Simulation summary

one Zr atom on free-standing monolayer h-BN with a Stone-Wales defect, where it lands from below
functional: r2SCAN+rVV10
remark: this method missed its lab check; the atom heals the defect
vertical displacement from the sheet midplane, upward positive: -1.84 Å